Calculated properties

When TiGeCl6 (R3, rhombohedral) is calculated with r2SCAN+rVV10, the B0 is 17 GPa.
We ran DFT-r2SCAN on TaNi2B2 (I4/mmm, tetragonal) and found that its B0 is 298 GPa.
We ran DFT-r2SCAN on Sr4Ti4N7 (P-42m) and found that its B0 is 114 GPa.
When LiVRhIn (F-43m, cubic) is calculated with DFT-r2SCAN, the B0 is 142 GPa.
When SrGa2P2 (R-3m, rhombohedral) is calculated with DFT-r2SCAN, the B0 is 67 GPa.
We ran DFT-PBEsol on MgTi6In (Fm-3m, cubic) and found that its B0 is 106 GPa.
When hexagonal ZrO (P-62m, hexagonal) is calculated with DFT-r2SCAN, the B0 is 211 GPa.
When W5Mo4Re3C12 (Amm2, orthorhombic) is calculated with DFT-r2SCAN, the B0 is 401 GPa.
When TiTa4N6 (P6_322, hexagonal) is calculated with DFT-PBEsol, the B0 is 301 GPa.
We ran DFT-r2SCAN on Mg2HgTe3 (P6_1, hexagonal) and found that its B0 is 38 GPa.
When Mg3H4O (R-3m, rhombohedral) is calculated with r2SCAN+rVV10, the B0 is 36 GPa.
We ran DFT-r2SCAN on PdBe2 (R-3m) and found that its B0 is 172 GPa.
We ran DFT-r2SCAN on Li2B4O7 (I4_1cd, tetragonal) and found that its B0 is 41 GPa.
Experiment gives MoSe2 (P63/mmc) a bulk modulus of 45.7 GPa. When 2H-MoSe2 is calculated with r2SCAN+rVV10, the B0 is 50 GPa.
We ran DFT-r2SCAN on NdZn2Ga2 (I4/mmm, tetragonal) and found that its B0 is 85 GPa.
When ordered Mg0.5Cd0.5Sb (P2_12_12_1, orthorhombic) is calculated with DFT-r2SCAN, the B0 is 44 GPa.